First-principles data

When a vacancy of O next to a vacancy of O in α-quartz SiO2 (space group P3221) (charge -1, spin 1/2, about C2 symmetry) is calculated with HSE, the net spin on all the O atoms is 0.24 electrons and the net spin on all the Si atoms is 0.76 electrons.